Simulation summary

copper magnesium chloride (CuMg5Cl12) (space group C2/m, No. 12)
functional: r²SCAN+rVV10
first-neighbor distance r(Cu–Cl): 2.35 Å
first-neighbor distance r(Mg–Cl): 2.44 Å

Ir-Cu-Zn compound IrCuZn2 (space group Cmmm, No. 65)
functional: r²SCAN
first-neighbor distance r(Cu–Zn): 2.58 Å
first-neighbor distance r(Ir–Zn): 2.58 Å

Hf-Fe-Sn compound Hf5FeSn3 (space group P63/mcm, No. 193)
functional: r²SCAN
first-neighbor distance r(Hf–Fe): 2.63 Å
shortest Hf–Hf distance: 2.89 Å
first-neighbor distance r(Hf–Sn): 2.94 Å

calcium titanium platinum germanide (Ca2TiPt3Ge4) (space group P-4m2, No. 115)
functional: r²SCAN
first-neighbor distance r(Pt–Ge): 2.51 Å
first-neighbor distance r(Ti–Ge): 2.59 Å
first-neighbor distance r(Ca–Ge): 3.18 Å

Mg-Ag compound Mg7Ag3 (space group C2/m, No. 12)
functional: r²SCAN
first-neighbor distance r(Mg–Ag): 2.76 Å

CsCdAsCl6 (space group P312)
functional: r²SCAN+rVV10
first-neighbor distance r(As–Cl): 2.51 Å
first-neighbor distance r(Cd–Cl): 2.62 Å
first-neighbor distance r(Cs–Cl): 3.42 Å

calcium iridium boride (Ca2Ir5B4) (space group Fmmm, No. 69)
functional: r²SCAN
first-neighbor distance r(Ir–B): 2.11 Å
first-neighbor distance r(Ca–B): 3.00 Å

Ir-Pt compound IrPt2 (space group I4/mmm, No. 139)
functional: r²SCAN
first-neighbor distance r(Ir–Pt): 2.73 Å

nickel rhodium selenide (Ni2RhSe2) (space group P-1, No. 2)
functional: r²SCAN
first-neighbor distance r(Ni–Se): 2.29 Å
first-neighbor distance r(Rh–Se): 2.43 Å

AsCa4ClTe2 (space group P2/m, No. 10)
functional: r²SCAN+rVV10
first-neighbor distance r(Ca–As): 2.90 Å
first-neighbor distance r(Ca–Cl): 3.03 Å
first-neighbor distance r(Ca–Te): 3.07 Å

C16H12AgClN2O4S (space group P-1)
functional: r²SCAN+rVV10
first-neighbor distance r(C–H): 1.08 Å
first-neighbor distance r(C–N): 1.16 Å
shortest C–C distance: 1.38 Å
first-neighbor distance r(O–Cl): 1.44 Å
first-neighbor distance r(C–S): 1.83 Å
first-neighbor distance r(Ag–N): 2.20 Å

magnesium iron arsenide (MgFe6As4) (space group P-6m2, No. 187)
functional: r²SCAN
first-neighbor distance r(Fe–As): 2.37 Å
first-neighbor distance r(Mg–As): 2.82 Å

BaCaZnBi2 (space group Cmc21)
functional: r²SCAN+rVV10
first-neighbor distance r(Zn–Bi): 2.82 Å
first-neighbor distance r(Ca–Bi): 3.21 Å
first-neighbor distance r(Ba–Bi): 3.51 Å

europium copper selenide (EuCu3Se3) (space group R-3, No. 148)
functional: r²SCAN
first-neighbor distance r(Cu–Se): 2.42 Å
first-neighbor distance r(Eu–Se): 2.97 Å

Ba-Au-In compound BaAu2In (space group Pnma, No. 62)
functional: r²SCAN
first-neighbor distance r(Au–In): 2.78 Å
first-neighbor distance r(Ba–Au): 3.32 Å

Ba4Sr2Ca5 (space group Pbam)
functional: r²SCAN
first-neighbor distance r(Sr–Ca): 3.92 Å
first-neighbor distance r(Ba–Ca): 4.12 Å
first-neighbor distance r(Ba–Sr): 4.14 Å
shortest Ca–Ca distance: 4.21 Å

hafnium nickel germanide (HfNi5Ge) (space group P4/mmm, No. 123)
functional: r²SCAN
first-neighbor distance r(Ni–Ge): 2.34 Å
first-neighbor distance r(Hf–Ni): 2.61 Å
shortest Ni–Ni distance: 2.61 Å

Ca2Cu4AgGa3 (space group P-4m2)
functional: r²SCAN
first-neighbor distance r(Cu–Ga): 2.40 Å
first-neighbor distance r(Cu–Ag): 2.55 Å
first-neighbor distance r(Ca–Cu): 3.17 Å

calcium uranium titanium oxide (CaU3Ti8O24) (space group P-1, No. 2)
functional: r²SCAN+U
first-neighbor distance r(Ti–O): 1.81 Å
first-neighbor distance r(U–O): 2.15 Å
first-neighbor distance r(Ca–O): 2.30 Å

Hf-Ti-Mo compound HfTiMo4 (space group F-43m, No. 216)
functional: r²SCAN
shortest Mo–Mo distance: 2.64 Å
first-neighbor distance r(Hf–Mo): 3.10 Å
first-neighbor distance r(Ti–Mo): 3.10 Å

yttrium silver fluoride (Y2Ag5F12) (space group C2/m, No. 12)
functional: r²SCAN
first-neighbor distance r(Ag–F): 2.13 Å
first-neighbor distance r(Y–F): 2.14 Å

titanium nickel antimonide (Ti5NiSb2) (space group I4/mcm, No. 140)
functional: r²SCAN
shortest Ni–Ni distance: 2.55 Å
shortest Ti–Ti distance: 2.55 Å
first-neighbor distance r(Ti–Ni): 2.60 Å
first-neighbor distance r(Ti–Sb): 2.73 Å

Nb-Ni-Cu compound NbNi9Cu2 (space group P4/mmm, No. 123)
functional: r²SCAN
first-neighbor distance r(Ni–Cu): 2.46 Å
shortest Ni–Ni distance: 2.47 Å
first-neighbor distance r(Nb–Ni): 2.52 Å

C12H12N2O5S (space group P-1, No. 2)
functional: r²SCAN+rVV10
first-neighbor distance r(H–O): 0.98 Å
first-neighbor distance r(H–N): 1.05 Å
first-neighbor distance r(C–H): 1.08 Å
first-neighbor distance r(C–N): 1.34 Å
first-neighbor distance r(O–S): 1.45 Å